DFT results

Q: What does r²SCAN give for Zr₂AlSe (space group No. 63)?
A: The mean Bader basin volume (Zr) is 17.1 Å³, the mean Bader basin volume (Al) is 20.2 Å³ and the mean Bader basin volume (Se) is 25.9 Å³.

Q: What does r²SCAN+rVV10 give for C₄H₂Ag₂O₄ (space group No. 14)?
A: The mean Bader basin volume (Ag) is 18.2 Å³, the mean Bader basin volume (H) is 4.9 Å³, the mean Bader basin volume (C) is 6.6 Å³ and the mean Bader basin volume (O) is 13.9 Å³.

Q: What does r²SCAN+U+rVV10 give for Rb₂Cu₂Cl₅ (space group No. 46)?
A: The mean Bader basin volume (Rb) is 26.1 Å³, the mean Bader basin volume (Cu) is 13.9 Å³ and the mean Bader basin volume (Cl) is 30.0 Å³.

Task: estimate the r²SCAN+U result for BaLaFe₂O₆ (space group No. 225).
Answer: mean Bader basin volume (Ba) 19.4 Å³, mean Bader basin volume (La) 18.3 Å³, mean Bader basin volume (Fe) 6.9 Å³ and mean Bader basin volume (O) 11.7 Å³

Q: What does r²SCAN+U give for BiCo3O8 (space group P21)?
A: The mean Bader basin volume (Bi) is 14.7 Å³, the mean Bader basin volume (Co) is 6.8 Å³ and the mean Bader basin volume (O) is 13.1 Å³.

Task: estimate the r²SCAN+rVV10 result for Rb₃Y₂AcTe₆ (space group No. 12).
Answer: mean Bader basin volume (Rb) 30.1 Å³, mean Bader basin volume (Y) 16.9 Å³, mean Bader basin volume (Ac) 27.3 Å³ and mean Bader basin volume (Te) 52.5 Å³

Q: What does r²SCAN+rVV10 give for K₂SeI₂Br₄ (space group No. 87)?
A: The mean Bader basin volume (K) is 22.6 Å³, the mean Bader basin volume (Se) is 16.7 Å³, the mean Bader basin volume (I) is 46.2 Å³ and the mean Bader basin volume (Br) is 36.5 Å³.

Q: What does r²SCAN give for Fe₆SiB₂ (space group No. 71)?
A: The mean Bader basin volume (Fe) is 10.2 Å³, the mean Bader basin volume (Si) is 12.4 Å³ and the mean Bader basin volume (B) is 8.0 Å³.

Q: What does r²SCAN give for ReMnIr₆ (space group No. 123)?
A: The mean Bader basin volume (Re) is 12.5 Å³, the mean Bader basin volume (Mn) is 9.3 Å³ and the mean Bader basin volume (Ir) is 15.2 Å³.

Q: What does r²SCAN+rVV10 give for LuI3 (space group R-3)?
A: The mean Bader basin volume (Lu) is 15.2 Å³ and the mean Bader basin volume (I) is 48.6 Å³.

Q: What does r²SCAN give for Ca₃Cu₁₁ (space group No. 71)?
A: The mean Bader basin volume (Ca) is 14.2 Å³ and the mean Bader basin volume (Cu) is 17.1 Å³.

Task: estimate the r²SCAN result for Rb₃IrF₆ (space group No. 12).
Answer: mean Bader basin volume (Rb) 26.1 Å³, mean Bader basin volume (Ir) 14.0 Å³ and mean Bader basin volume (F) 15.9 Å³

Q: What does r²SCAN give for SrLa₃O₄Se₃ (space group No. 38)?
A: The mean Bader basin volume (Sr) is 18.2 Å³, the mean Bader basin volume (La) is 20.2 Å³, the mean Bader basin volume (O) is 15.0 Å³ and the mean Bader basin volume (Se) is 33.0 Å³.

Task: estimate the r²SCAN result for MnPtCuGa (space group F-43m).
Answer: mean Bader basin volume (Mn) 11.1 Å³, mean Bader basin volume (Pt) 20.0 Å³, mean Bader basin volume (Cu) 11.6 Å³ and mean Bader basin volume (Ga) 12.4 Å³

Q: What does r²SCAN give for SrNi₂P₃ (space group No. 14)?
A: The mean Bader basin volume (Sr) is 19.9 Å³, the mean Bader basin volume (Ni) is 15.6 Å³ and the mean Bader basin volume (P) is 20.5 Å³.

Q: What does r²SCAN give for Mg₁₄HfSn (space group No. 38)?
A: The mean Bader basin volume (Mg) is 17.1 Å³, the mean Bader basin volume (Hf) is 63.0 Å³ and the mean Bader basin volume (Sn) is 46.3 Å³.

Task: estimate the r²SCAN+rVV10 result for Ag₂InSnSe₄ (space group No. 31).
Answer: mean Bader basin volume (Ag) 23.9 Å³, mean Bader basin volume (In) 21.6 Å³, mean Bader basin volume (Sn) 25.1 Å³ and mean Bader basin volume (Se) 32.5 Å³

Q: What does r²SCAN give for L12 Ti₃Al?
A: The mean Bader basin volume (Ti) is 14.6 Å³ and the mean Bader basin volume (Al) is 22.4 Å³.

Task: estimate the r²SCAN result for Hf₅Fe₄Ni (space group No. 123).
Answer: mean Bader basin volume (Hf) 14.0 Å³, mean Bader basin volume (Fe) 17.1 Å³ and mean Bader basin volume (Ni) 17.2 Å³

Q: What does r²SCAN+rVV10 give for RbCuPS₄ (space group No. 140)?
A: The mean Bader basin volume (Rb) is 27.4 Å³, the mean Bader basin volume (Cu) is 16.4 Å³, the mean Bader basin volume (P) is 10.4 Å³ and the mean Bader basin volume (S) is 32.2 Å³.

Task: estimate the r²SCAN+rVV10 result for Y₆Sb₃As₂Te (space group No. 12).
Answer: mean Bader basin volume (Y) 16.4 Å³, mean Bader basin volume (Sb) 40.9 Å³, mean Bader basin volume (As) 35.7 Å³ and mean Bader basin volume (Te) 39.5 Å³

Q: What does r²SCAN give for delafossite AgInO₂ (space group No. 166)?
A: The mean Bader basin volume (Ag) is 21.3 Å³, the mean Bader basin volume (In) is 11.7 Å³ and the mean Bader basin volume (O) is 13.0 Å³.

Task: estimate the r²SCAN+U result for CoRh2GeO6 (space group R3).
Answer: mean Bader basin volume (Co) 9.0 Å³, mean Bader basin volume (Rh) 11.9 Å³, mean Bader basin volume (Ge) 6.4 Å³ and mean Bader basin volume (O) 10.5 Å³

Task: estimate the r²SCAN+rVV10 result for AgSn₂Se₄ (space group No. 227).
Answer: mean Bader basin volume (Ag) 23.6 Å³, mean Bader basin volume (Sn) 18.6 Å³ and mean Bader basin volume (Se) 30.8 Å³